Calculated properties

orthorhombic Ni3PtAl4 (space group Pmmm) by PBEsol (remark: without LO-TO splitting) => highest optical phonon frequency at Γ 360 cm⁻¹
RbCs2K2F5 (space group C2/m) by HSE06 => E_form -2.72 eV per atom